Sr2NiCuSb2 (P-6m2, no. 187); r²SCAN; a-axis plasma energy: 3.8 eV; Drude plasma energy ħω_p in the c direction: 0.55 eV
TaPtGa (F-43m), electrons; r2SCAN+SOC (remark: The undoped crystal's own electrons and holes change the coefficient by 10 μV/K or more up to 10¹⁸ per cm³ at 900 K, and the second set's often at heavier doping and lower temperature too. Those values hang on the gap, and on giving electrons and holes the same relaxation time. HSE06 gives these bands a gap of 1.49 eV); thermopower at 900 K for a doping level of 1e+18 cm⁻³: -571 μV K⁻¹; thermopower at 900 K for a doping level of 1e+19 cm⁻³: -406 μV K⁻¹; thermopower at 900 K for a doping level of 1e+20 cm⁻³: -221 μV K⁻¹; thermopower at 900 K for a doping level of 1e+21 cm⁻³: -105 μV K⁻¹
MnHfF6 (R-3, no. 148), T = 300 K; r2SCAN+U; phonon frequency below which 50% of the heat is carried: 54 cm^-1; phonon frequency below which 90% of the heat is carried: 210 cm^-1
ZrTi2Ni4As4 (Pm, no. 6); HSE06+SOC; electrical conductivity per relaxation time σ/τ of the undoped material in its most conductive direction at room temperature: 31 ×10¹⁸ per Ω m s; electrical conductivity per relaxation time σ/τ of the undoped material in its most conductive direction at 600 K: 36 ×10¹⁸ per Ω m s; electrical conductivity per relaxation time σ/τ of the undoped material in its most conductive direction at 900 K: 42 ×10¹⁸ per Ω m s; σ/τ (no doping, second principal direction, T = 300 K): 24 ×10¹⁸ per Ω m s; σ/τ (no doping, second principal direction, T = 600 K): 26 ×10¹⁸ per Ω m s; σ/τ (no doping, second principal direction, T = 900 K): 28 ×10¹⁸ per Ω m s